Calculated properties

| formula | system | functional | remark | result |
|---|---|---|---|---|
| aqueous-phase scission of the silicon–oxygen bond in SiH2(GeH3)-OH (a molecular model for SiGe) by HF | plus 3 explicit H2O, etchant conc. 1 M, proceeding associatively | ωB97M-V/SMD//B3LYP-D4 | this method missed its lab check; no saddle was found, so a constrained structure stands in for it | electronic energy change from the separated reactants to transition state 3 (Si-O bond dissociation) -34.0 kJ/mol |
| aqueous-phase scission of the tantalum–oxygen bond in TaO(OH)2-OTaO(OH)2 (a molecular model for Ta2O5) by HF | 1 M etchant, 4 more waters treated explicitly, bond from the metal to the incoming group forms first | ωB97M-V/SMD//B3LYP-D4 | this method missed its lab check; the vibrations don't confirm a saddle; includes the metal's uptake of water; the metal may hold too few waters; forms with a further bridge, which can be much lower, were left out | electronic energy change from the separated reactants to transition state 3 (Ta-O bond dissociation) -148.7 kJ/mol |